Calculated properties

## monoclinic hafnium oxide, pair made of Si at the Hf position and Nb at the Hf position (SiHf–NbHf), net spin moment: 0 μB for charge +1, 1 μB for charge 0
r2SCAN results
remark: such values missed their lab check
relaxation energy (charge +1, from the geometry of charge 0): 0.83 eV
Huang Rhys factor (charge +1, from the geometry of charge 0): 14
effective phonon energy (charge +1, along the +1/0 configuration coordinate): 50 meV
relaxation energy (charge 0, from the geometry of charge +1): 0.80 eV
Huang Rhys factor (charge 0, from the geometry of charge +1): 14
effective phonon energy (charge 0, along the +1/0 configuration coordinate): 48 meV